Computed values

r²SCAN run on tetragonal NiZnAl [P42/mmc, no. 131] finished: ρλ along the c-axis = 13.50 10⁻¹⁶ Ω m²